Simulation summary

compound; symmetry; method; remark; result
cubic AlGa3Sb4; P-43m, cubic; SevenNet-l3i5 (machine-learned potential); -; "highest zone-centre vibration of the computed cell 259.4 cm⁻¹; energy of mixing from GaSb and AlSb in the F-43m structure 0.387 meV/atom"
monoclinic ScInGa2N4; P2/m, monoclinic; PBEsol; -; highest zone-centre vibration of the computed cell 606.2 cm⁻¹
β-quartz germania; -; PBEsol; -; highest zone-centre vibration of the computed cell 1005 cm⁻¹
orthorhombic Sn2SiGe3; Cmc2_1, orthorhombic; PBE; -; "highest zone-centre vibration of the computed cell 365.2 cm⁻¹; energy of mixing from SiGe and SnGe in the P63mc structure 9.926 meV/atom"
Ni2Cu2Al3In; I4mm; SevenNet-0 (machine-learned potential); doubtful: it relaxed to a cell whose proportions differ from the given one's by over 8%; "highest zone-centre vibration of the computed cell 337.5 cm⁻¹; energy of mixing from NiCuAl2 and NiCuIn2 in the P4/mmm structure 5.742 meV/atom"
Mg3ZnO4; Pm-3m; PBE; -; "highest zone-centre vibration of the computed cell 501.6 cm⁻¹; energy of mixing from MgO and ZnO in the Fm-3m structure -3.860 meV/atom"
monoclinic Sc3GaBAlN6; Cm, monoclinic; MACE-MPA-0 (machine-learned potential); -; highest zone-centre vibration of the computed cell 1038 cm⁻¹
rutile-type silica; -; MACE-MPA-0 (machine-learned potential); -; highest zone-centre vibration of the computed cell 923.6 cm⁻¹
GeC7; P-43m; MACE-MPA-0 (machine-learned potential); -; "highest zone-centre vibration of the computed cell 1065 cm⁻¹; energy of mixing from C and Ge in the Fd-3m structure 742.2 meV/atom"
Si3Ge3N8; Pm; PBE; -; "highest zone-centre vibration of the computed cell 976.7 cm⁻¹; energy of mixing from Si3N4 and Ge3N4 in the P63/m structure 15.06 meV/atom"
tetragonal potassium hydrogen difluoride; -; PBEsol; -; highest zone-centre vibration of the computed cell 1641 cm⁻¹
monoclinic Mg2SiGeO6; Cm, monoclinic; rigid-ion Morse (force field); -; "highest zone-centre vibration of the computed cell 944.9 cm⁻¹; energy of mixing from MgGeO3 and MgSiO3 in the C2/m structure 17.21 meV/atom"
orthorhombic ScInAl2O6; Imm2, orthorhombic; SevenNet-l3i5 (machine-learned potential); -; highest zone-centre vibration of the computed cell 712.2 cm⁻¹
zircon (ZrSiO4); -; MACE-MPA-0+D3(BJ) (machine-learned potential); -; highest zone-centre vibration of the computed cell 957.5 cm⁻¹
monoclinic Ca2Si2AsP2Br3; Cm, monoclinic; PET-OMat-S (machine-learned potential); -; highest zone-centre vibration of the computed cell 480.9 cm⁻¹
GeS; R3m; MACE-MPA-0 (machine-learned potential); -; highest zone-centre vibration of the computed cell 201.8 cm⁻¹